First-principles data

With PBE+rVV10L, we obtain for ScNbO4 in Pmn21 (remark: doubtful: it includes the strain energy of another functional's geometry) a formation energy of -2.93 eV/atom.

With GW (G0W0@PBE), we obtain for rutile TiO2 in P42/mnm (+1% uniaxial strain along [001]) (remark: doubtful: the step to a band edge, which was taken from another method's bands, may not hold here) a theoretical E_g of 3.04 eV. Experiment gives unstrained TiO2 (rutile, P42/mnm) a band gap of 3.0 eV.

Calculations on an atomically thin sheet of ordered Hf0.5Zr0.5Se2 (uniaxial Δa/a_0 = +3%, with a the shortest lattice vector) with DFT-r2SCAN yield a theoretical smallest valence-to-conduction band gap at the same k-point of 0.816 eV.

Calculations on ordered Al0.5In0.5GaZnO4 in Pm (-1.5% axial strain in the [100] direction) with PET-OMat-S (machine-learned potential) yield an energy difference ΔE with respect to the unstrained lattice of 1.363 meV atom⁻¹ and a tension-positive uniaxial stress of -2.547 GPa.

Calculations on CdHgZnTe3 in P3m1 ((0001)-plane biaxial strain: -3.6%, cell clamped out of plane) with DFT-PBEsol (remark: without LO-TO splitting) yield a top zone-centre optical mode of 197 cm⁻¹.

With DFT-PBEsol, we obtain for SnCdTe2 in P4/mmm a volume of 28.9 A^3/atom.

With PBE+U, we obtain for CaNiV2O7 in Pmmn a cell parameter a of 5.157 angstrom, a unit-cell edge length b of 10.87 angstrom and a c lattice constant of 5.144 angstrom.

With DFT-PBE, we obtain for ordered Na0.5Li0.5TaO3 in R3 (+0.75% axial strain in the [0001] direction) a volume of 11.7 A^3/atom.

With DFT-r2SCAN, we obtain for α-tungsten trioxide in P4/nmm a bulk modulus B of 165 GPa. Experimentally, WO3 (P21/c) has a bulk modulus of 27 GPa.

Calculations on ordered Na0.5Li0.5NbO3 in R3 (under +1.5% shear between [0001] and [11-20]) with DFT-PBE yield a mean nearest-neighbour distance of 1.968 angstrom, a smallest first-neighbour distance of niobium of 1.887 angstrom and a maximum first-shell bond length around niobium of 2.142 angstrom.

Calculations on an atomically thin sheet of copper tungsten sulfide (Cu2WS4) (under an in-plane biaxial strain of +1%) with DFT-PBEsol yield an ionization energy of 5.72 eV.

Calculations on low quartz (silica) with PBEsol+D3 yield a formation energy of -2.85 eV/atom. Experiment gives SiO2 (P3121) a formation enthalpy of -910.94 kJ/mol, or -3.1471 eV/atom (alpha, 298 K).

Calculations on TaNbO5 in P2/m (+1.5% (001) biaxial strain) with DFT-PBE yield a theoretical smallest valence-to-conduction band gap at the same k-point of 2.409 eV.

Calculations on Li6MgCl8 in Fm-3m ((110)-plane biaxial strain: -2.25%, cell clamped out of plane) with DFT (LDA) yield a theoretical E_g of 6.07 eV.

With revTPSS, we obtain for Sr2NbTiO6 in P4/mmm (under an applied pressure of 12 GPa) a total DOS at the Fermi energy of 0.189 states/eV per atom.

With DFT-PBE, we obtain for MoNb2N3 in Immm a ρ of 8.456 g/cc, a mean nearest-neighbour distance of 2.183 angstrom, a cell parameter a of 3.107 angstrom, a unit-cell edge length b of 4.396 angstrom, a c lattice constant of 9.312 angstrom and an average distance from the Mo site to its 6 nearest neighbors of 2.199 angstrom.